Computed values

According to LAK, BaPtAl (P-6m2) (on the lattice of BaPtSb) has a density of electronic states g(E) within roughly 0.2 eV on either side of the Fermi level of 0.744 states/eV per atom and an average v_F of 4.389 10⁵ m/s.

At the DFT (LDA) level, Pt2NiZn (C2/m) shows a density of electronic states g(E) within roughly 0.2 eV on either side of the Fermi level of 0.901 states/eV per atom, an average v_F of 3.502 10⁵ m/s, a Voigt–Reuss–Hill shear modulus of 91.09 GPa, an isotropic Young's modulus in the Voigt–Reuss–Hill (VRH) scheme of 244.4 GPa, a Poisson's ratio (Voigt–Reuss–Hill average) of 0.342 and a polycrystalline longitudinal sound velocity of 4.833 km s⁻¹.